Crystal & Space group & System & Method & Remark & Result \\
\hline
amorphous SiO2 surface bearing 4.1 OH groups per nm² & - & reaction [C4H10O2Si]H* + MoCl5 → [C4H10O2Si]MoCl4* + HCl at a full inhibitor layer of butyltrihydroxysilane (bound by Si(nBu)(OH)3 + H* → SiC4H11O2* + H2O; 2.8 per nm²), 1.45 nm² cell & HSE06-D3(BJ)//r2SCAN+rVV10 & not checked against measurements; one patch of a glass that a learned potential made; the separated products may be too high; the slab has a lower form & reaction energy (from the separated reactants to the separated products) -0.35 eV \\
amorphous InGaZnO4 of low density (5.53 g/cm³) & - & O atom (neighbours Ga at 1.82 Å (which has 4 O), Zn at 1.99 Å (4 O), In at 2.09 Å (5 O)), defect-free, quenched sample 3, 1 eV broadening, energy scale calibrated to ZnO's measured peak & LAK with a full core hole on r2SCAN geometries & such values missed their lab check; a learned potential made the glass & onset of the O K-edge absorption (where the cross-section reaches 0.25 Mb) 532.24 eV; centroid of the O K-edge absorption (over 528 to 548 eV) 538.44 eV; peak energy of the O K-edge absorption (1st of 2 peaks) 534.8 eV; peak energy of the O K-edge absorption (2nd of 2 peaks) 544.3 eV \\
perovskite SrTiO3 with 1 Zn for Sr in 4 formula units & - & stress-free, space group Pm & r2SCAN+rVV10 & not checked against measurements & mean bond length of Zn 2.063 Å; shortest bond of Zn 2.007 Å; effective coordination number of Zn 4.1; largest displacement of Zn from its ideal site 0.76 Å; mean bond length of Sr 2.630 Å; shortest bond of Sr 2.452 Å \\
diamond cubic silicon & Fd-3m, #227 & substitutional Mg impurity (Mg_Si), charge -1, spin 1/2, about C3v symmetry, nucleus: Si with 4 Si at 2.35 to 2.36 Å, 3.65 Å from the atom with the most spin, mean of 3 alike & HSE06 & the isotropic part lacks core polarization & isotropic ²⁹Si hyperfine coupling a -21.3 MHz; axial ²⁹Si hyperfine coupling b (A∥ = a + 2b) -4.95 MHz \\
bare Cu(111) versus amorphous SiO2 with 4.1 OH per nm² & - & initial uptake of trimethylaluminium after the inhibitor butanethiol (100 Pa; a layer with a one-molecule gap in each cell wherever it stays), precursor at 10 Pa & transition-state theory on optB88-vdW//r2SCAN+rVV10 (no better than guessing on published processes) & r2SCAN+rVV10 missed its lab check on sticking probabilities; first steps on ideal surfaces, not a film's selectivity; one patch of a glass that a learned potential made; the limits are for a further step that takes 1 s or no time; the slab has a lower form; this approach missed its lab check on selectivity; uptake on Cu(111) may be too high & lower limit of log10 of the uptake rate on Cu(111) over that on SiO2 (150 °C) -12.8; lower limit of log10 of the uptake rate on Cu(111) over that on SiO2 (250 °C) -11.3; upper limit of log10 of the uptake rate on Cu(111) over that on SiO2 (150 °C) -6.4; upper limit of log10 of the uptake rate on Cu(111) over that on SiO2 (250 °C) -6.1 \\
host-network oxygen near the interface of a-InGa3Zn2O8 covered by a-HfO2 & - & 2.0 Å into the amorphous HfO2 from interface 2, total charge +1, reaction: O-H → H on another O, sought towards the channel's middle & HSE06 + transition-state theory with a kT/h prefactor & one path at one site in one model; not checked against measurements & log10 of the zero-point-corrected forward rate per second (at 125 °C) 1.0; log10 of the zero-point-corrected forward rate per second (at 400 °C) 6.1; log10 of the zero-point-corrected reverse rate per second (at 125 °C) 7.9; log10 of the zero-point-corrected reverse rate per second (at 400 °C) 10.2 \\
Al substituting for Hf paired with an O vacancy at the 180° domain wall on (010) in polar orthorhombic (Pca2₁) Hf0.5Zr0.5O2 & - & with the tetragonal pattern kept and the polar layers in register, cations ordered in planes that alternate along c, charge +1, defect at (0, 0, 0) and (0.25, -0.25, 0.25) of the non-polar parent's cell, 3-fold O site, one defect per 53 Å² of wall & HSE06 on r2SCAN+rVV10 geometries & not checked against measurements; the defect partly reverses its neighbours; the wall slides freely from some places; uncorrected for its images' field, which can attract the wall & binding energy to the wall (positive if they attract) 0.278 eV \\
an O vacancy in amorphous In-Zn oxide (In:Zn = 1:1) & - & Fermi level at the conduction band minimum, against ½O2 & r2SCAN & a learned potential made the glass; not checked against measurements & standard deviation over sites of the formation energy (charge +2) 0.59 eV \\
gaseous Al(AsH3)⁻ & - & triplet, anion of: (arsine)aluminium & r2SCAN-D4//ωB97X-D3(BJ) & the singlet is spin-contaminated, so the true gap is probably about twice this & electronic energy of the singlet relative to the triplet 0.10 eV \\
LaAlO3 (perovskite) & - & (001) film at -1% biaxial strain, space group I4/mcm & r2SCAN+rVV10 & not checked against measurements & effective coordination number of Al 6; largest displacement of Al from its ideal site 0.00 Å; largest displacement of O from its ideal site 0.19 Å \\
gas-phase abstraction reaction of H atoms with GaF3 to give GaF2 and HF & - & - & transition-state theory with Eckart tunneling on ωB97M-V//ωB97X-D3(BJ) & - & log10 of the rate constant in cm³ molecule⁻¹ s⁻¹ (100 °C, high-pressure limit) -14.0; log10 of the rate constant in cm³ molecule⁻¹ s⁻¹ (200 °C, high-pressure limit) -13.2; log10 of the rate constant in cm³ molecule⁻¹ s⁻¹ (300 °C, high-pressure limit) -12.7; log10 of the rate constant in cm³ molecule⁻¹ s⁻¹ (400 °C, high-pressure limit) -12.3 \\
SiCl3I on the Si-terminated PtSi(011) surface (axes b < a < c) & - & - & detailed balance with unit sticking on optB88-vdW//rev-vdW-DF2 & the same calculation in rev-vdW-DF2 missed its lab check on binding energies & log10 of the desorption rate constant in s⁻¹ (200 °C) 10.9; log10 of the desorption rate constant in s⁻¹ (300 °C) 11.8; log10 of the desorption rate constant in s⁻¹ (400 °C) 12.4 \\